TaW3Si8 in C2/m was studied in DFT (r2SCAN), where its formation energy equals -0.32 eV per atom.